1. iridium oxide (P4_2/mnm), Na diffusion by exchange with a vacancy, substitutional on the Ir site, paired with V_Ir: RPBE on r2SCAN geometries (remark: the same calculation in r2SCAN missed its lab check; a structure wasn't relaxed in its final electronic state; a saddle isn't fully relaxed) activation energy of diffusion at a fixed vacancy concentration 3.50 eV
2. zirconium nitride (Fm-3m), Ca diffusion by exchange with a vacancy, substitutional on the Zr site, paired with V_Zr: PBEsol on r2SCAN geometries (remark: the same calculation in r2SCAN missed its lab check) activation energy of diffusion at a fixed vacancy concentration 4.59 eV
3. Ru2Al3 (I4/mmm), Pd diffusion by exchange with a vacancy, substitutional on the Ru site, paired with V_Ru: r2SCAN (remark: this method missed its lab check; an upper bound) activation energy of diffusion at a fixed vacancy concentration 3.18 eV
4. ruthenium monosilicide (Pm-3m), Cd diffusion by exchange with a vacancy, substitutional on the Ru site, paired with V_Ru: PBEsol on r2SCAN geometries (remark: the same calculation in r2SCAN missed its lab check; may not be converged with the cell's size) activation energy of diffusion at a fixed vacancy concentration 3.33 eV
5. dimolybdenum carbide (Pbcn), Cr diffusion by exchange with a vacancy, substituting for Mo, with an Mo vacancy partner, cell setting a < c < b: PBEsol on r2SCAN geometries (remark: the same calculation in r2SCAN missed its lab check) activation energy of diffusion at a fixed vacancy concentration 2.66 eV
6. tungsten carbide (P-6m2), Cr diffusion by exchange with a vacancy, substitutional on the W site, paired with V_W: r2SCAN (remark: this method missed its lab check) activation energy of diffusion at a fixed vacancy concentration 3.63 eV
7. HfC (Fm-3m), Sn migration by the vacancy mechanism, on C's site, paired with a vacancy of C: RPBE on r2SCAN geometries (remark: the same calculation in r2SCAN missed its lab check) activation energy of diffusion at a fixed vacancy concentration 3.14 eV
8. ruthenium aluminide (Pm-3m), Sc diffusion by exchange with a vacancy, begun from Sc on an Ru site and an Ru vacancy, lowest pair configuration with Sc relocated to an Al site: RPBE on r2SCAN geometries (remark: the same calculation in r2SCAN missed its lab check; an upper bound) activation energy of diffusion at a fixed vacancy concentration 1.92 eV
9. Ta2AlC (P6_3/mmc), Be diffusion by exchange with a vacancy, substitutional on the Al site, paired with V_Al: r2SCAN (remark: this method missed its lab check) activation energy of diffusion at a fixed vacancy concentration 0.76 eV
10. OsAl (Pm-3m), Sn diffusion by exchange with a vacancy, substitutional on the Al site, paired with V_Al: RPBE on r2SCAN geometries (remark: the same calculation in r2SCAN missed its lab check; an upper bound) activation energy of diffusion at a fixed vacancy concentration 3.33 eV
11. TiAlN2 (I4_1/amd), Ir diffusion by exchange with a vacancy, ordered alloy, substitutional on the N site, paired with a N vacancy: PBEsol on r2SCAN geometries (remark: the same calculation in r2SCAN missed its lab check) activation energy of diffusion at a fixed vacancy concentration 2.37 eV
12. MoN (Pnma), Hf migration by the vacancy mechanism, on Mo's site, paired with a vacancy of Mo, axes b < c < a: r2SCAN (remark: this method missed its lab check; the perfect host can distort, which makes this less sure; a structure wasn't relaxed in its final electronic state) activation energy of diffusion at a fixed vacancy concentration 2.46 eV
13. dinickel silicide (Pnma), Ge diffusion by exchange with a vacancy, Ni-site species + V_Ni pair, cell setting with b < a < c: RPBE on r2SCAN geometries (remark: the same calculation in r2SCAN missed its lab check) activation energy of diffusion at a fixed vacancy concentration 0.71 eV
14. titanium monosilicide (Pnma), Pt diffusion by exchange with a vacancy, substituting for Si, with an Si vacancy partner, cell setting b < c < a: PBEsol on r2SCAN geometries (remark: the same calculation in r2SCAN missed its lab check; an upper bound) activation energy of diffusion at a fixed vacancy concentration 2.80 eV
15. hafnium nitride (Fm-3m), K diffusion by exchange with a vacancy, substitutional on the Hf site, paired with V_Hf: RPBE on r2SCAN geometries (remark: the same calculation in r2SCAN missed its lab check) activation energy of diffusion at a fixed vacancy concentration 4.17 eV